First-principles data

r2SCAN meta-GGA run on Lu4Au3Li (P4/mmm) finished: D(E) averaged from about 0.2 eV below to about 0.2 eV above EF = 0.509 states/eV per atom, VRH shear modulus G = 36.29 GPa, VRH-averaged elastic modulus E = 92.52 GPa, elastic constant C11 = 129.0 GPa, elastic constant C12 = 52.21 GPa, elastic constant C13 = 43.33 GPa
r2SCAN meta-GGA run on FeB-type HfSi finished: D(E) averaged from about 0.2 eV below to about 0.2 eV above EF = 0.204 states/eV per atom
MS-B86bl run on LuScSe₂ (P4/mmm, no. 123) (remark: doubtful: the cell isn't fully relaxed) finished: D(E) averaged from about 0.2 eV below to about 0.2 eV above EF = 0.545 states/eV per atom, mean Fermi speed = 6.890 10⁵ m/s
r²SCAN+D4 run on Ca₂N₂H (C2/c, no. 15), on the lattice of Ba2N2H finished: D(E) averaged from about 0.2 eV below to about 0.2 eV above EF = 0.608 states/eV per atom
GGA-PBEsol run on trigonal In₂S₃, on the lattice of Y2S3 (remark: doubtful) finished: D(E) averaged from about 0.2 eV below to about 0.2 eV above EF = 0.355 states/eV per atom
r²SCAN+D3(BJ)-ATM+SOC run on HfPdCuIn (F-43m, no. 216), +1.5% biaxial strain in the (110) plane finished: D(E) averaged from about 0.2 eV below to about 0.2 eV above EF = 0.372 states/eV per atom, mean Fermi speed = 5.329 10⁵ m/s, elastic strain energy = 5.284 meV per atom, average in-plane stress (tensile positive) = 3.350 GPa
HSE06 hybrid DFT run on LaCoZn (P-6m2), on the lattice of LaIrZn (remark: doubtful: the cells may be in different spin or electronic states, so their differences needn't come from the stated change) finished: D(E) averaged from about 0.2 eV below to about 0.2 eV above EF = 0.718 states/eV per atom
LAK run on NiAs-type ScTe, +1% uniaxial strain along [1-100] finished: D(E) averaged from about 0.2 eV below to about 0.2 eV above EF = 0.769 states/eV per atom
GGA-PBEsol run on Cu₂Si (Fm-3m, no. 225) finished: D(E) averaged from about 0.2 eV below to about 0.2 eV above EF = 0.365 states/eV per atom, mean Fermi speed = 10.67 10⁵ m/s, VRH shear modulus G = 36.23 GPa, VRH-averaged elastic modulus E = 99.68 GPa, elastic constant C11 = 165.9 GPa, elastic constant C12 = 117.4 GPa
r2SCAN meta-GGA run on Mo₄N₃ (I4/mmm, no. 139), on the lattice of Nb4N3 finished: D(E) averaged from about 0.2 eV below to about 0.2 eV above EF = 1.004 states/eV per atom
AM05 run on TiCrNiAl (F-43m, no. 216), +2.4% uniaxial strain along [001], other dimensions held finished: D(E) averaged from about 0.2 eV below to about 0.2 eV above EF = 1.529 states/eV per atom, mean Fermi speed = 1.238 10⁵ m/s, spin polarization ratio near the Fermi energy = -74.18 %, highest spin magnetic moment among all atomic sites = 1.081 Bohr magnetons, elastic strain energy = 4.321 meV per atom, axial stress under uniaxial loading (tensile positive) = 4.400 GPa
r2SCAN meta-GGA run on Zr2AgIn (Cmmm), on the lattice of Zr2ZnIn finished: D(E) averaged from about 0.2 eV below to about 0.2 eV above EF = 0.930 states/eV per atom, mean Fermi speed = 4.067 10⁵ m/s, intraband plasma frequency ωp (isotropic average) = 4.921 eV, ρ × λ (directional average) = 9.637 10⁻¹⁶ Ω m²
r2SCAN meta-GGA run on Ti4WCu3 (P4/mmm) finished: D(E) averaged from about 0.2 eV below to about 0.2 eV above EF = 0.778 states/eV per atom, spin polarization ratio near the Fermi energy = 1.43 %, highest spin magnetic moment among all atomic sites = 0.763 Bohr magnetons
WC run on Sc2Ru3Ni (R-3m) finished: D(E) averaged from about 0.2 eV below to about 0.2 eV above EF = 0.704 states/eV per atom
OFR2 run on YHfB₄ (P6/mmm, no. 191) finished: D(E) averaged from about 0.2 eV below to about 0.2 eV above EF = 0.220 states/eV per atom
GGA-PBEsol run on RhCu (R-3m, no. 166) finished: D(E) averaged from about 0.2 eV below to about 0.2 eV above EF = 1.323 states/eV per atom, mean Fermi speed = 3.513 10⁵ m/s, intraband plasma frequency ωp (isotropic average) = 7.052 eV, ħω_p,ab = 7.534 eV, Drude ħω_p (c-axis component) = 5.973 eV, ρ × λ (directional average) = 4.933 10⁻¹⁶ Ω m²
r²SCAN+rVV10 run on Cr3Si (Fm-3m), on the lattice of Co3Si (remark: doubtful) finished: D(E) averaged from about 0.2 eV below to about 0.2 eV above EF = 0.383 states/eV per atom, mean Fermi speed = 3.461 10⁵ m/s, spin polarization ratio near the Fermi energy = -86.51 %, highest spin magnetic moment among all atomic sites = 1.684 Bohr magnetons
HSE06 hybrid DFT run on MgCu₄S₃Te₂ (R3m, no. 160) finished: D(E) averaged from about 0.2 eV below to about 0.2 eV above EF = 0.594 states/eV per atom
HSE06 hybrid DFT run on Ni₃Si (Pm-3m, no. 221), +2% uniaxial strain along [110] finished: D(E) averaged from about 0.2 eV below to about 0.2 eV above EF = 0.327 states/eV per atom, mean Fermi speed = 2.024 10⁵ m/s, elastic strain energy = 3.487 meV per atom, axial stress under uniaxial loading (tensile positive) = 5.331 GPa
DFT-LDA run on Pd₅SnP (P4/mmm, no. 123) finished: D(E) averaged from about 0.2 eV below to about 0.2 eV above EF = 0.453 states/eV per atom
r²SCAN+D3(BJ) run on Ca3MgCu2 (P4/mmm), -1% biaxial strain in the (100) plane finished: D(E) averaged from about 0.2 eV below to about 0.2 eV above EF = 0.775 states/eV per atom, elastic strain energy = 0.927 meV per atom, average in-plane stress (tensile positive) = -0.611 GPa
HSE06+D3(BJ) run on TiTe₂S (P2₁/m, no. 11) finished: D(E) averaged from about 0.2 eV below to about 0.2 eV above EF = 0.166 states/eV per atom
DFT-LDA run on Ta₂WCB₂ (Amm2, no. 38) finished: D(E) averaged from about 0.2 eV below to about 0.2 eV above EF = 0.549 states/eV per atom
vdW-DF3-opt1 run on CuSn₄ (Ccce, no. 68), -1% uniaxial strain along [010] finished: D(E) averaged from about 0.2 eV below to about 0.2 eV above EF = 0.442 states/eV per atom
vdW-DF run on TiPtRhZn (I-4m2, no. 119) finished: D(E) averaged from about 0.2 eV below to about 0.2 eV above EF = 0.382 states/eV per atom, mean Fermi speed = 5.181 10⁵ m/s
HSE06 hybrid DFT run on TaNb2W2V (Cmmm) finished: D(E) averaged from about 0.2 eV below to about 0.2 eV above EF = 0.795 states/eV per atom
r²SCAN+rVV10 run on Ge₂Se₃ (R-3m, no. 166) finished: D(E) averaged from about 0.2 eV below to about 0.2 eV above EF = 0.417 states/eV per atom
PBEsol+D3(BJ) run on TeSe₂ (Cmmm, no. 65) finished: D(E) averaged from about 0.2 eV below to about 0.2 eV above EF = 0.660 states/eV per atom, mean Fermi speed = 4.315 10⁵ m/s
r2SCAN meta-GGA run on Nb₂Si₃C₅ (P3m1, no. 156) finished: D(E) averaged from about 0.2 eV below to about 0.2 eV above EF = 0.353 states/eV per atom
LDA (VWN) run on Y₂HfGa₅ (I4mm, no. 107) finished: D(E) averaged from about 0.2 eV below to about 0.2 eV above EF = 0.492 states/eV per atom
rMS-RPBEl run on Mg₃La (Pm-3m, no. 221) finished: D(E) averaged from about 0.2 eV below to about 0.2 eV above EF = 1.183 states/eV per atom, mean Fermi speed = 3.315 10⁵ m/s
HSE06 hybrid DFT run on ZrPt₂S₂Te₄ (P3m1, no. 156), at 1.5 GPa finished: D(E) averaged from about 0.2 eV below to about 0.2 eV above EF = 0.235 states/eV per atom